First-principles data

Q: What does PBEsol, quasi-harmonic to first order give for NbNi2Be3 (space group P6/mmm)?
A: The mean linear thermal expansion at 300 K by PBEsol is 8.2 10⁻⁶/K, the mean linear thermal expansion from 300 to 1000 K by PBEsol is 9.7 10⁻⁶/K, the mean Grüneisen parameter at 300 K by PBEsol is 1.42 and the thermal pressure coefficient at 300 K by PBEsol is 4.53 MPa/K.

Task: estimate the r²SCAN+U result for trigonal Bi₂CoO₆ (space group P3̄1m).
Answer: volume 12.7 Å³/atom

Q: What does DFT (r2SCAN) give for rhombohedral Mg₅I₂O₁₂ (space group R3̄)?
A: The volume is 10.6 Å³/atom.

Q: What does DFT (r2SCAN) give for W2NiB2 (space group I4/mmm)?
A: The bulk modulus is 254 GPa.

Q: What does r²SCAN+U give for spinel LiCoNbO₄?
A: The density is 4.69 g/cm³ and the energy above competing phases is 39 meV/atom.

Task: estimate the PBE+U result for trigonal RbCrCl₃ (space group P3₁21).
Answer: density 3.01 g/cm³

Task: estimate the DFT (r2SCAN) result for hexagonal Lu₃NiAl₃Ge₂ (space group P6̄2m).
Answer: formation energy -0.78 eV/atom

Q: What does DFT (r2SCAN) give for UNpMnB6 (space group Pbam)?
A: The formation energy is -0.54 eV/atom.

Q: What does DFT-PBE give for rhombohedral MgTi₂B₂O₂ (space group R3̄m)?
A: The net magnetic moment is 0.00 μB/atom.

Task: estimate the r²SCAN+rVV10 result for monoclinic NaPd₂AlO₆ (space group C2/m).
Answer: shear modulus 44 GPa

Task: estimate the r²SCAN+U+rVV10 result for rhombohedral Li₇Fe₂O₂Cl₈ (space group R3̄m).
Answer: volume 15.7 Å³/atom

Q: What does DFT-PBE give for hexagonal CrNb₃S₆ (space group P6₃22)?
A: The density is 4.92 g/cm³, the energy above competing phases is -18 meV/atom, the cohesive energy is 5.47 eV/atom and the states at Fermi level is 0.17 per eV per atom.

Q: What does r²SCAN+rVV10 give for α-beryllium chloride?
A: The density is 2.04 g/cm³, the energy above competing phases is 16 meV/atom and the cohesive energy is 3.86 eV/atom.
In experiments on BeCl2 (Ibam), the density is 1.899 g/cm³ (α' (metastable, orthorhombic body-centred, SiS2 type)). In experiments on BeCl2 (phase not stated), the cohesive energy is 3.66 eV per atom (heats of formation).

Q: What does DFT (r2SCAN) give for rhombohedral LuMn₅Bi₆ (space group R3̄)?
A: The volume is 25.6 Å³/atom.

Task: estimate the r²SCAN+U result for Tl3MoBr5 (space group C2/m).
Answer: net magnetic moment 0.00 μB/atom

Q: What does DFT (r2SCAN) give for cubic cesium hexafluorobismuthate (space group Fm3̄m)?
A: The density is 3.05 g/cm³, the energy above competing phases is 38 meV/atom and the cohesive energy is 3.40 eV/atom.

Q: What does a study of an altermagnet's splitting in HSE06 (with r²SCAN+U's k-mesh correction) give for CoF3 (space group C2221)?
A: The mean altermagnetic splitting in HSE06 is 0.054 eV.

Q: What does DFT (r2SCAN) give for double perovskite strontium chromium rhenium oxide (space group I4/m)?
A: The volume is 11.9 Å³/atom.

Q: What does r²SCAN+U give for orthorhombic PbMnO(BO₃) (space group Pnma)?
A: The calculated band gap is 0.88 eV.

Q: What does hybrid DFT (HSE06) give for tetragonal Li₅LuS₄ (space group P4̄2m)?
A: The calculated least direct gap is 4.40 eV.

Q: What does HSE06 with spin-orbit coupling give for α-caesium lead iodide (space group Pm3̄m)?
A: The excess of the least direct gap over the band gap by HSE06 with spin-orbit coupling is 0.00 eV and the narrowing of HSE06's band gap by spin-orbit coupling is 1.36 eV.

Q: What does HSE06+D3 give for trigonal Mg₃Fe₂O₄(OH)₄ (space group P3̄m1)?
A: The net magnetic moment is 0.00 μB/atom.

Task: estimate the r²SCAN+D4 result for triclinic CP₂O₃NF₃ (space group P1).
Answer: calculated band gap 5.37 eV

Task: estimate the r²SCAN+rVV10 result for rhombohedral Ag₃BiS₂Cl₂ (space group R3̄m).
Answer: density 6.51 g/cm³, energy above competing phases 36 meV/atom and cohesive energy 3.11 eV/atom